Calculated properties

* bare Pnma-NiSi(010) (shortest cell edge along b), surface Ni atom (bonded to 4 Si, and to 2 C of the adsorbate; 0.2 Å above the adsorbate-free surface's top heavy atom) beside intact adsorbed acetylacetone (enol), 0.89 nm⁻² coverage: RPBE ΔSCF on r²SCAN+rVV10 geometries (remark: its lab check passed, but had no case like this; the thin slab distorts; the surface is metastable, as it has a lower form) Ni 2p3/2 binding energy shift relative to the substrate peak -0.68 eV